Simulation summary

| Formula | Space group | Functional | Onset of strong absorption (10 per μm) [eV] | Reflectance at 589 nm [%] | Refractive index at 589 nm | Extinction coefficient at 589 nm | Refractive index at 193 nm | Extinction coefficient at 193 nm |
|---|---|---|---|---|---|---|---|---|
| TeSe2O6 | P21/c | r2SCAN | 2.758 | 18.82 | 2.532 | 0.000 | 1.980 | 1.064 |
| yttrium bismuth molybdenum nitride (YBiMo2N6) | C2/c | DSH | 3.004 | 26.36 | 3.111 | 0.000 | 2.595 | 1.889 |
| Mg2Zn4Se4TeS | Cm | PBE0 | 4.521 | 16.18 | 2.346 | 0.000 | 3.186 | 1.336 |
| Ga6AsP5 | R3 | r2SCAN | 2.891 | 31.21 | 3.531 | 0.030 | 1.530 | 3.005 |